formula & case & theory & remark & initial-state chemical shift of the O 1s binding energy from its mean in the defect-free film [eV] & O 1s binding energy shift in the initial-state approximation, relative to the same atom without the defect [eV] \\
\hline
a-In-Ga-O (cation ratio In:Ga = 1:5) & O atom (bonded to 3 Ga; 2.78 Å from the defect) at an O vacancy holding one H (charge -1; as H on metal; the missing O was bonded to 3 Ga; nearest metals Ga at 1.8 Å, Ga at 1.8 Å, Ga at 2.0 Å, Ga at 3.3 Å and Ga at 3.6 Å) & r2SCAN & not checked against measurements; a learned potential made the glass; metals trap two of the electrons, and in HSE06 such forms are almost never as stable as charge +1; without the cell's charged background, about 0.2 eV higher per unit of positive charge; with the core hole its sign may differ & -0.67 & -0.05 \\
amorphous In-Ga-Zn-O (In:Ga:Zn = 3:2:1) & O atom (bonded to 3 In; to 4 In without the defect; 3.61 Å from the defect) at interstitial H (charge -1; as a hydroxyl; nearest metals In at 2.5 Å, In at 2.6 Å, Ga at 2.6 Å, In at 2.6 Å and In at 2.8 Å) & r2SCAN & not checked against measurements; a learned potential made the glass; it may ionize in a larger cell; metals trap two of the electrons, and in HSE06 such forms are almost never as stable as charge +1; without the cell's charged background, about 0.2 eV higher per unit of positive charge; with the core hole its sign may differ & -0.78 & -0.57 \\
amorphous In-Ga-Zn-O (In:Ga:Zn = 5:1:6) & O atom (neighbours In at 2.12 Å (which has 5 O), In at 2.15 Å (6 O), In at 2.21 Å (3 O); 3.06 Å from the defect) at an O vacancy with one H 2.1 Å away (charge -1; as H on metal; the missing O was bonded to 2 In and 2 Zn; the metals nearest to the vacant site are In at 1.4 Å, Zn at 2.2 Å, Zn at 2.6 Å, Zn at 2.7 Å and In at 2.7 Å) & r2SCAN & not checked against measurements; a learned potential made the glass; the structure isn't a minimum in HSE06; it may ionize in a larger cell; metals trap two of the electrons, and in HSE06 such forms are almost never as stable as charge +1; without the cell's charged background, about 0.2 eV higher per unit of positive charge; with the core hole its sign may differ & -0.25 & -0.23 \\
a-Ga-Zn-O (cation ratio Ga:Zn = 1:5) & O atom (bonded to 1 Ga and 2 Zn; 3.03 Å from the defect) at an O vacancy (charge +2; the missing O was bonded to 1 Ga and 2 Zn; nearest metals Zn at 1.8 Å, Zn at 1.8 Å, Ga at 2.9 Å, Zn at 3.1 Å and Zn at 3.5 Å) & r2SCAN & not checked against measurements; a learned potential made the glass; without the cell's charged background, about 0.2 eV higher per unit of positive charge; with the core hole its sign may differ & -0.34 & 0.13 \\